Simulation summary

C₁₀HgMn₂O₁₀ (P1̄, triclinic) by optPBE-vdW → mean electron effective mass 4.42 m_e
InAlWO₆ (P3̄1c, trigonal), +1.2% equibiaxial strain in (112̄0) by hybrid DFT (HSE06) → theoretical band gap 3.97 eV
Ge₆O (P3̄1m, trigonal) by DFT (LDA) (remark: doubtful) → density of states within about 0.2 eV of the Fermi level 0.450 states/eV per atom
Au₂InBS₄ (I4̄, tetragonal) by hybrid DFT (HSE06) → volume 19.8 Å³/atom